Computed values

Q: What does PBE0 give for S_I in LaFBrI (space group R3m) (1 in 7)?
A: The theoretical largest gap near E_F is 2.967 eV, the theoretical gap between the highest occupied and lowest unoccupied levels is 1.894 eV, the net spin magnetization integrated over the cell is 1 Bohr magnetons and the max. atomic spin moment m_s is 0.488 Bohr magnetons.

Task: estimate the DFT-r2SCAN result for Mo8MgAl39 (space group C2).
Answer: density of electronic states g(E) within roughly 0.4 eV on either side of the Fermi level 0.188 states/eV per atom

Q: What does DFT-PBEsol give for neutral Rh_Cu (site 2 of 2) in BaRhCu2 intermetallic (space group R3m) (32-atom cell) (remark: doubtful: the average over energy may be far from the value at the Fermi level itself, and can even change the other way)?
A: The density of electronic states g(E) within roughly 0.4 eV on either side of the Fermi level is 0.601 states/eV per atom.

Task: estimate the DFT-PBEsol result for the (11-20) surface of mitrofanovite Pt3Te4 (6.0 Å film).
Answer: specific surface energy 1.0 J m⁻²

Task: estimate the DFT-HSE06 result for Mg_Si (next to 6 Si) in GeSi7 (space group R-3m) (1 in 28) (remark: doubtful: it includes the strain energy of another functional's geometry).
Answer: substitution energy -0.1 eV

Task: estimate the AM05 result for the (010) surface of Ga3NPAs (space group Imm2) (7.4 Å film).
Answer: conduction band minimum below the vacuum level 4.5 eV

Task: estimate the rev-vdW-DF2 result for the (11-20) surface of YScAl2N4 (yttrium scandium aluminum nitride) (space group R3m) (6.2 Å film) (remark: doubtful: it includes the strain energy of another functional's geometry).
Answer: specific surface energy 2.2 J m⁻²

Task: estimate the PBEsol+D3 result for neutral V_Al (site 1 of 2) in Al2GaBAs4 (space group R3m) (32-atom cell).
Answer: max. atomic spin moment m_s 0.226 Bohr magnetons

Task: estimate the DFT-HSE06 result for the (11-20) surface of CsCoF3 (space group P63/mmc) (6.2 Å film) (remark: doubtful: the cells may be in different spin or electronic states, so their differences needn't come from the stated change).
Answer: ionization energy 5.7 eV

Q: What does DFT-r2SCAN give for the (100) surface of InGa2Al3P6 (indium gallium aluminum phosphide) (space group C2) (17.6 Å film)?
A: The theoretical smallest direct gap is 1.489 eV.

Q: What does DFT-HSE06 give for a slab cut parallel to the (100) plane of LaIr2Al2 intermetallic (about 8 Å thick (on the ordered crystal's own axes), with In for the outermost Al)?
A: The density of electronic states g(E) within roughly 0.2 eV on either side of the Fermi level is 0.363 states/eV per atom.

Q: What does r2SCAN+rVV10 give for Ti_Sn (site 2 of 4) in Sn4HfS2Se8 (space group P3m1) (1 in 12)?
A: The a is 3.768 Å, the cell length c is 30.78 Å, the mean distance between the dopant and its 6 nearest neighbours is 2.607 Å and the per-atom volume change ΔV/V_0 is -0.749 %.

Q: What does r2SCAN+rVV10 give for GaB2N3 (space group Amm2) (remark: doubtful: the cell and its end members may not have kept one structure)?
A: The E_mix (ref. BN and GaN, both P-6m2) is 99.39 meV per atom.

Q: What does r2SCAN+D3(BJ) give for neutral Te_i in Cu2Te (copper telluride) (space group C2/m) (24-atom cell)?
A: The max. displacement of host atoms is 2.286 Å.

Q: What does DFT-r2SCAN give for an isolated sheet of SnGeSTe (space group Pm) (1 layer)?
A: The m_e* is 0.20 m0.

Task: estimate the r2SCAN+rVV10 result for Ag_Rh in Mg3Rh2PdIn3 intermetallic (space group P-62m) (1 in 6).
Answer: density of electronic states g(E) within roughly 0.4 eV on either side of the Fermi level 0.406 states/eV per atom

Q: What does DFT-PBEsol give for CoBiS2 (cobalt bismuth sulfide) (space group C2/m)?
A: The volume per atom is 19 Å³/atom.

Q: What does DFT-HSE06 give for the (010) surface of Al3B2P4As (space group Cm) (5.3 Å film)?
A: The specific surface energy is 1.0 J m⁻².

Q: What does DFT-HSE06 give for Ba2AuO4 (barium gold oxide) (space group I4/mmm)?
A: The density of electronic states g(E) within roughly 0.2 eV on either side of the Fermi level is 0.053 states/eV per atom.

Q: What does DFT-PBEsol give for a neutral Ni vacancy (next to 4 Cu and 8 Ni) in Ni3Cu (space group Imm2) (36-atom cell)?
A: The average outward relaxation of the first-neighbor shell around the defect is -0.026 Å and the max. displacement of host atoms is 0.063 Å.

Q: What does DFT (LDA) give for Hg_Al in MgZnGaAl2 intermetallic (space group I4mm) (1 in 10)?
A: The density of electronic states g(E) within roughly 0.4 eV on either side of the Fermi level is 0.242 states/eV per atom.

Task: estimate the HSEsol+SOC result for ScPtAg (space group P4/nmm).
Answer: density of electronic states g(E) within roughly 0.2 eV on either side of the Fermi level 0.473 states/eV per atom

Task: estimate the DFT-PBEsol result for Ca4GeTe5 (space group I4).
Answer: hole effective mass (harmonic mean over directions) 0.722 m0 and median ħω of optical transitions 3.659 eV

Task: estimate the DFT-PBEsol result for the (110) surface of MnCu2Al Heusler alloy (space group Fm-3m) (8.3 Å film).
Answer: magnetic moment 0.9 μB/atom

Q: What does DFT-PBEsol give for Mn3Fe2Ge3 (manganese iron germanide) (space group Fmmm)?
A: The density of electronic states g(E) within roughly 0.4 eV on either side of the Fermi level is 0.859 states/eV per atom, the spin polarization around the Fermi energy is -5.31 %, the max. atomic spin moment m_s is 2.321 Bohr magnetons, the magnetocrystalline anisotropy per atom (positive favours an easy axis over an easy plane) is 0.003 meV per atom, the uniaxial magnetocrystalline anisotropy constant K_u (positive for easy axis) is 0.038 MJ/m³ and the μ_orb of the most magnetic element is 0.013 Bohr magnetons.

Q: What does HSE03 give for the (11-20) surface of Zr4GeC2As (space group P-6m2) (8.4 Å film)?
A: The density of electronic states g(E) within roughly 0.2 eV on either side of the Fermi level is 0.315 states/eV per atom.

Task: estimate the r2SCAN+D3(BJ) result for an isolated sheet of Nb3TeCl7 (space group P-3m1) (2 layers).
Answer: conduction band minimum below the vacuum level 4.4 eV

Q: What does v2-sregTM give for Ga_Cu in CuCr2Te4 (copper chromium telluride) (space group I4_1/amd) (1 in 4)?
A: The density of electronic states g(E) within roughly 0.4 eV on either side of the Fermi level is 0.251 states/eV per atom, the spin polarization around the Fermi energy is 38.02 %, the net spin magnetization integrated over the cell is 23.04 Bohr magnetons and the max. atomic spin moment m_s is 3.045 Bohr magnetons.

Task: estimate the rev-vdW-DF2 result for Br_Se in W3NbS7Se (space group P3m1) (1 in 4).
Answer: a 3.218 Å, cell length c 24.88 Å, mean distance between the dopant and its 3 nearest neighbours 2.645 Å and per-atom volume change ΔV/V_0 0.115 %

Task: estimate the HSE12s result for the (001) surface of Zr2RhAu6 intermetallic (space group C2/m) (12.5 Å film) (remark: doubtful: it includes the strain energy of another functional's geometry).
Answer: specific surface energy 1.6 J m⁻²

Q: What does DFT-HSE06 give for neutral V_Ge (site 3 of 4) in Sn7Ge4Si (space group P3m1) (36-atom cell)?
A: The density of electronic states g(E) within roughly 0.4 eV on either side of the Fermi level is 0.185 states/eV per atom.

Q: What does PET-MAD-S 1.6 (machine-learned potential) give for CaPdBN (space group P4/nmm)?
A: The Voigt–Reuss–Hill shear modulus is 64.15 GPa, the E_VRH is 163.6 GPa, the stiffness matrix element C11 is 177.5 GPa, the stiffness matrix element C12 is 90.66 GPa, the stiffness matrix element C13 is 80.78 GPa and the stiffness matrix element C33 is 236.3 GPa.